Computed values

At the r²SCAN level, scandium palladium arsenide (ScPdAs) (space group F-43m, No. 216) shows a hole mass (harmonic mean over directions) of 0.195 m_e. At the LDA level, hafnium platinum selenide (Hf2PtSe6) (space group R-3, No. 148) shows a hole mass (harmonic mean over directions) of 0.275 m_e. At the WC level, MgCd5S4Te2 (space group Cm, No. 8) (remark: doubtful) shows a hole mass (harmonic mean over directions) of 0.317 m_e. At the N12 level, CsRb3C4N4 (space group Fmm2, No. 42) (remark: doubtful) shows a hole mass (harmonic mean over directions) of 3.365 m_e. According to r²SCAN, BaAg2SnS2Te2 (space group C2, No. 5) has a hole mass (harmonic mean over directions) of 0.523 m_e. At the GGA-PBEsol level, silver indium gallium oxide (Ag3In2GaO6) (space group C2/m, No. 12) (remark: doubtful) shows a hole mass (harmonic mean over directions) of 0.764 m_e. According to rMS-RPBEl, K2HgTe (space group Fm-3m) has a hole mass (harmonic mean over directions) of 0.716 m_e. At the GGA-PBEsol level, strontium cadmium hydride (Sr2CdH6) (space group Fm-3m, No. 225) shows a hole mass (harmonic mean over directions) of 0.239 m_e, a shear modulus (Hill average) of 31.22 GPa, a Young's modulus (Hill average) of 75.55 GPa, an elastic constant C11 of 82.57 GPa and an elastic constant C12 of 23.88 GPa. According to HLE16, Be2Zn2Te3Se (space group C2) has a hole mass (harmonic mean over directions) of 0.385 m_e. At the AK13 level, beryllium mercury telluride (BeHg2Te3) (space group P3m1, No. 156) shows a hole mass (harmonic mean over directions) of 0.180 m_e. According to GGA-PBEsol, BeCd2STe2 (space group Cm) has a hole mass (harmonic mean over directions) of 0.248 m_e, a shear modulus (Hill average) of 21.30 GPa, a Young's modulus (Hill average) of 56.32 GPa, a Poisson's ratio (Hill average) of 0.322 and a longitudinal speed of sound in a polycrystal of 3.859 km/s. According to LDA, Cd2ZnS2Te (space group I-4m2, No. 119) (remark: doubtful) has a hole mass (harmonic mean over directions) of 0.199 m_e. According to LDA, Sb2S2Te (space group R3m, No. 160) has a hole mass (harmonic mean over directions) of 0.178 m_e. According to mBJ, zirconium lead oxide (Zr3PbO8) (space group P-43m, No. 215) has a hole mass (harmonic mean over directions) of 1.691 m_e. At the mBEEF level, cesium rubidium selenide (CsRbSe) (space group P42/mmc, No. 131) shows a hole mass (harmonic mean over directions) of 2.401 m_e. At the r2SCAN+D3(BJ) level, barium calcium hydride (Ba2CaH6) (space group Fm-3m, No. 225) shows a hole mass (harmonic mean over directions) of 2.397 m_e. According to HSE06, Ba2CdAl2O6 (space group C2/m) (remark: doubtful) has a hole mass (harmonic mean over directions) of 1.428 m_e. According to r²SCAN, Cs3GaF6 (space group P-1) (remark: doubtful) has a hole mass (harmonic mean over directions) of 5.024 m_e. According to GGA-PBEsol, cesium magnesium titanium telluride (Cs2MgTiTe4) (space group I-42m, No. 121) (remark: doubtful) has a hole mass (harmonic mean over directions) of 1.288 m_e. According to MS-B86bl, K2MgGeS4 (space group I-42m, No. 121) (remark: doubtful) has a hole mass (harmonic mean over directions) of 1.718 m_e. According to LDA, scandium indium aluminum nitride (Sc2InAlN4) (space group R-3m, No. 166) has a hole mass (harmonic mean over directions) of 0.625 m_e. At the GGA-PBEsol level, Al4AsP3 (space group Pmm2, No. 25) (remark: doubtful) shows a hole mass (harmonic mean over directions) of 0.332 m_e. According to r2SCAN+SOC, potassium rubidium strontium arsenide (KRb3Sr4As4) (space group I4mm, No. 107) has a hole mass (harmonic mean over directions) of 0.907 m_e. According to GGA-PBEsol, beryllium cadmium zinc sulfide (Be3CdZn2S6) (space group P3m1, No. 156) has a hole mass (harmonic mean over directions) of 0.636 m_e, a shear modulus (Hill average) of 37.62 GPa, a Young's modulus (Hill average) of 97.61 GPa, an elastic constant C11 of 125.6 GPa and an elastic constant C12 of 52.56 GPa.